DFT results

## Cu6NbO8 (#225)
HSE06 results
density of states N(E) averaged over approximately E_F ± 0.4 eV: 0.266 states/eV per atom

## Zr3SSe4Te (#156)
r2SCAN results
density of states N(E) averaged over approximately E_F ± 0.4 eV: 0.154 states/eV per atom